Compound  System  Functional  Remark  Infrared intensity (per cell, field normal to the surface) [km/mol]
Si(110) covered with hydrogen except at the reacting site  band of the antisymmetric stretch of H bonded to two Si (one mode per cell) at the reacting site after the step SiH3* → SiH* + H2(g) (at two bonded surface atoms (Si-SiH3 and Si-H)), 1.3 nm² cell  r²SCAN+rVV10  not checked against measurements; this method's intensities are noisy on Si and Ge, and weak ones by twofold or more; the product may have lower forms  57
α-cristobalite SiO2(101) with 4.9 NH2 per nm²  band of the antisymmetric C-H stretch of CH3 bonded to N (the higher in wavenumber of 2 such; 2 modes per cell) at the reacting site after the step N-H* + Hf(NEtMe)4 → N-Hf(NEtMe)3* + HNEtMe, 1.6 nm² cell  rev-vdW-DF2  not checked against measurements; one of several forms of this termination; the product may have lower forms  7.5